1. orthorhombic Co2 Ti5 Zn4 (Pbam): r²SCAN net magnetic moment μ 0.0 μ_B/atom
2. PaNp4S10 (I4/m): r²SCAN net magnetic moment μ 0.0 μ_B/atom
3. cubic Rh2 V1 Zn1 (Fm-3m): r²SCAN net magnetic moment μ 0.2 μ_B/atom
4. tetragonal Fe1 Pd6 Ta1 (P4/mmm): r²SCAN net magnetic moment μ 0.0 μ_B/atom
5. monoclinic Gd1 O6 Y3 (C2): r²SCAN net magnetic moment μ 0.0 μ_B/atom
6. Ni8IrPt2 (P-1): r²SCAN net magnetic moment μ 0.7 μ_B/atom
7. tetragonal Fe1 Ir4 Ti1 Zn2 (P4/mmm): r²SCAN net magnetic moment μ 0.5 μ_B/atom
8. orthorhombic Au1 Ba4 S3 (Pmmm): r2SCAN+rVV10 net magnetic moment μ 0.0 μ_B/atom
9. monoclinic Ag3 K4 O6 (C2/m): r²SCAN net magnetic moment μ 0.0 μ_B/atom
10. monoclinic Ag1 Cl8 Cu2 Pd1 (P2/m): r2SCAN+U+rVV10 net magnetic moment μ 0.0 μ_B/atom
11. monoclinic Fe2 La3 Sn4 (C2/m): r²SCAN net magnetic moment μ 0.0 μ_B/atom
12. rhombohedral Ni2 Se1 Y2 (R-3m): r²SCAN net magnetic moment μ 0.0 μ_B/atom